Compound; System; Theory; IAO charge on Ta [e]; ⟨q_IAO⟩ of the F ligands [e]; Average intrinsic atomic orbital (IAO) charge per OH ligand [e]; sum of IAO atomic charges over the coordinated water molecule [e]; Partial charge of the oxo oxygen in the intrinsic atomic orbital basis [e]; q_IAO(most positive H) [e]
aqueous species TaOF₂(OH)₂(H₂O)⁻; distorted octahedral, S = 0; ωB97M-V/SMD//B3LYP-D4 with no outer waters; 1.96; -0.62; -0.50; 0.12; -0.84; 0.431